Simulation summary

Calculations on the gas-phase reaction e + CF3NF2 → NF2⁺ + CF3 + 2e (parent molecule: pentafluoromethylamine) with ωB97M-V//ωB97X-D3(BJ) yield a thermochemical threshold energy at 0 K of 14.27 eV.
Calculations on the Cl⁻ + GeCl(PH3)⁺ ion-pair channel of gas-phase GeCl2(PH3) under electron impact with B2GP-PLYP-D3(BJ)//ωB97X-D3(BJ) (remark: not checked against measurements) yield a thermochemical threshold energy at 0 K of 6.94 eV.
With PBE0-D3(BJ)//ωB97X-D3(BJ), we obtain for the gas-phase dissociative ionization e⁻ + AlMe3(SMe2) → AlMe2(SMe2)⁺ + CH3 + 2 e⁻ (remark: not checked against measurements) a thermochemical threshold energy at 0 K of 8.39 eV.
Calculations on the gas-phase dissociative electron attachment e⁻ + SiH2(NEt2) → SiH2⁻ + NEt2 with ωB97M-V//ωB97X-D3(BJ) (remark: not checked against measurements) yield a thermochemical threshold energy at 0 K of 1.83 eV.
Calculations on OH⁻ formation via Cu atom loss upon electron attachment to gas-phase Cu(OH) with PBE0-D3(BJ)//ωB97X-D3(BJ) (remark: not checked against measurements) yield a thermochemical threshold energy at 0 K of 1.34 eV.
Calculations on the gas-phase dissociative electron attachment e⁻ + MoCp(CO)(NO) → Mo(CO)(NO)⁻ + Cp with B2GP-PLYP-D3(BJ)//ωB97X-D3(BJ) (remark: not checked against measurements) yield a thermochemical threshold energy at 0 K of 3.67 eV.
Calculations on formation of the OH⁺ fragment ion via e⁻ + Mn(OH) → Mn + OH⁺ + 2e⁻ in the gas phase with r2SCAN-D4//ωB97X-D3(BJ) (remark: not checked against measurements) yield a thermochemical threshold energy at 0 K of 16.80 eV.
Calculations on dissociative electron attachment to gas-phase Bi(OH)2 forming OH⁻ and Bi(OH) with CCSD(T)//ωB97X-D3(BJ) (remark: not checked against measurements) yield a thermochemical threshold energy at 0 K of 0.93 eV.
Calculations on the gas-phase DEA reaction MoH4 + e⁻ → MoH3 + H⁻ with B2GP-PLYP-D3(BJ)//ωB97X-D3(BJ) (remark: not checked against measurements) yield a thermochemical threshold energy at 0 K of 1.89 eV.
With B2GP-PLYP-D3(BJ)//ωB97X-D3(BJ), we obtain for the Cl⁻ + WCl(NH2)⁺ ion-pair channel of gas-phase WCl2(NH2) under electron impact (remark: not checked against measurements) a thermochemical threshold energy at 0 K of 8.38 eV.
With PBE0-D3(BJ)//ωB97X-D3(BJ), we obtain for the gas-phase dissociative electron attachment e⁻ + MoCp(OH) → MoCp⁻ + OH (remark: not checked against measurements) a thermochemical threshold energy at 0 K of 4.26 eV.
Calculations on dissociative ionization of gaseous NBr2 into NBr + Br⁺ + 2 e⁻ by electron impact with r2SCAN-D4//ωB97X-D3(BJ) (remark: not checked against measurements) yield a thermochemical threshold energy at 0 K of 13.45 eV.
Calculations on the gas-phase ion-pair formation e⁻ + Si(allyl)Cl3 → SiCl3⁻ + allyl⁺ + e⁻ with PBE0-D3(BJ)//ωB97X-D3(BJ) (remark: not checked against measurements) yield a thermochemical threshold energy at 0 K of 8.51 eV.
Calculations on the gas-phase ion-pair formation e⁻ + GeH2(NH2)2 → GeH2(NH2)⁺ + NH2⁻ + e⁻ with PBE0-D3(BJ)//ωB97X-D3(BJ) (remark: not checked against measurements) yield a thermochemical threshold energy at 0 K of 9.80 eV.
With PBE0-D3(BJ)//ωB97X-D3(BJ), we obtain for the gas-phase dissociative ionization e⁻ + GaMe2(OCH2CF3) → GaMe2 + OCH2CF3⁺ (rearranged) + 2 e⁻ (remark: not checked against measurements) a thermochemical threshold energy at 0 K of 12.05 eV.
With B2GP-PLYP-D3(BJ)//ωB97X-D3(BJ), we obtain for the gas-phase dissociative electron attachment e⁻ + HfMe(NMe2)2 → Hf(NMe2)2 + CH3⁻ (remark: not checked against measurements) a thermochemical threshold energy at 0 K of 2.96 eV.